Within DD-r2SCAN, P on O's site in monoclinic HfO2 (P21/c) (on the O site with 3 Hf neighbours at a mean 2.08 Å, net spin 1 μB at charge +2 and 0 μB at charge +1, in a metastable form at charge +1) (remark: it has rearranged away from the named sites; one charge is never the lowest (negative U); the host also self-traps holes; such values missed their lab check) is found to have a vertical emission energy if radiative (hole capture at charge +1) of 2.12 eV and a vertical photoionization energy (hole release from charge +2) of 4.13 eV. A tellurium-vacancy complex (Te_Si–V_Si) in diamond cubic Si (M_tot = 1 μ_B at q = +1, M_tot = 2 μ_B at q = 0) was studied in DFT-HSE06 (remark: the spin is unsure; such energies were too low in their lab check), where its vertical emission energy if radiative (electron capture at charge +1) equals 0.37 eV, its vertical photoionization energy (electron release from charge 0) equals 0.83 eV, its vertical emission energy if radiative (hole capture at charge 0) equals 0.31 eV and its vertical photoionization energy (hole release from charge +1) equals 0.77 eV. Carbon at an interstitial site in β-Si₃N₄ (P6₃/m, no. 176) (total spin moment of 1 μB in the -1 charge state and 0 μB in the -2 charge state, with a metastable structure in the -2 charge state) was studied in DFT-r2SCAN (remark: such energies were too low in their lab check), where its vertical emission energy if radiative (electron capture at charge -1) equals 0.91 eV, its vertical photoionization energy (electron release from charge -2) equals 3.45 eV, its vertical emission energy if radiative (hole capture at charge -2) equals 1.54 eV and its vertical photoionization energy (hole release from charge -1) equals 4.08 eV. The gallium-hydrogen pair (Ga_Si–Hᵢ) in low quartz (SiO₂) (M_tot = 1 μ_B at q = +1, M_tot = 0 μ_B at q = 0) was studied in DFT-HSE06 (remark: such energies were too low in their lab check), where its vertical emission energy if radiative (electron capture at charge +1) equals 6.19 eV and its vertical photoionization energy (hole release from charge +1) equals 1.63 eV. Substitutional tellurium on the oxygen site in m-ZrO₂ (3-fold Zr-coordinated O site, mean distance 2.09 Å, total magnetic moment 0 μB for q = +2 and 1 μB for q = +1, metastable configuration for q = +1) was studied in DD-r2SCAN (remark: it has rearranged away from the named sites; one charge is never the lowest (negative U); the host also self-traps holes; such values missed their lab check), where its vertical emission energy if radiative (hole capture at charge +1) equals 2.03 eV and its vertical photoionization energy (hole release from charge +2) equals 5.27 eV. Within DD-r2SCAN, the phosphorus-hydrogen pair (P_Si–Hᵢ) in 4H-SiC (hexagonal Si site, spin moment 1 μB in charge state +1 and 0 μB in charge state 0, metastable in charge state +1) (remark: one charge is never the lowest (negative U); such values missed their lab check) is found to have a vertical emission energy if radiative (electron capture at charge +1) of 1.87 eV, a vertical photoionization energy (electron release from charge 0) of 3.48 eV and a vertical photoionization energy (hole release from charge +1) of 1.63 eV. Within DD-r2SCAN, Cr on Ga's site in beta-Ga2O3 (C2/m) (on the Ga site with 6 O neighbours at a mean 2.00 Å, net spin 2 μB at charge +1 and 3 μB at charge 0) (remark: the host also self-traps holes; such values missed their lab check) is found to have a vertical emission energy if radiative (hole capture at charge 0) of 0.49 eV and a vertical photoionization energy (hole release from charge +1) of 2.54 eV. Tungsten at an interstitial site in hexagonal GaN (total spin moment of 1 μB in the +3 charge state and 2 μB in the +2 charge state, with a metastable structure in the +2 charge state) was studied in DD-r2SCAN (remark: such values missed their lab check), where its vertical emission energy if radiative (electron capture at charge +3) equals 0.83 eV, its vertical photoionization energy (electron release from charge +2) equals 2.22 eV, its vertical emission energy if radiative (hole capture at charge +2) equals 1.47 eV and its vertical photoionization energy (hole release from charge +3) equals 2.86 eV.